Computed values

crystal & symmetry & theory & result \\
\hline
Cs2KFeF6 & Fm-3m & r2SCAN+U & atomic volume 18.5 Å³/atom \\
MgScSe2 & P-3m1 & r2SCAN & bulk modulus 75 GPa \\